Simulation summary

r2SCAN+rVV10//rev-vdW-DF2 run on Al(CH3)2Cl on Al/Ni-terminated NiAl(110) with preadsorbed acac (2.4 nm⁻²), 1.64 nm² cell, acac: acetylacetonate (remark: the same calculation in rev-vdW-DF2 missed its lab check on clean surfaces; the clean surface's cell may differ in width) finished: change in adsorption energy from the clean surface (positive if weaker) = 0.04 eV